Calculated properties

compound, space group, case, experimental value, method, result
indium(III) oxide, Pnma, -, "In2O3 (bcc, Ia-3): density = 7.18 g/cm³", PBE, crystallographic density D_x 7.393 g/cc; mean nearest-neighbour distance 2.196 Å; a-axis length 7.712 Å; b 3.127 Å; unit-cell edge length c 10.34 Å; mean distance between the indium site and the 7 closest atoms 2.330 Å
LaMn2Ge2, I4/mmm, spins alternating (110) planes, -, PBEsol, crystallographic density D_x 7.427 g/cc; mean nearest-neighbour distance 2.567 Å
W3Pt2Si4, C2/m, -, -, r2SCAN, crystallographic density D_x 13.47 g/cc; mean nearest-neighbour distance 2.585 Å; a-axis length 12.66 Å; b 4.585 Å; unit-cell edge length c 4.557 Å; β angle of the conventional unit cell 100.9 degrees
Ag2Cu2PF, P4mm, -, -, LDA, crystallographic density D_x 7.607 g/cc; mean nearest-neighbour distance 2.232 Å; a-axis length 4.126 Å; unit-cell edge length c 5.038 Å; mean radius of the first coordination shell around the fluorine site 2.174 Å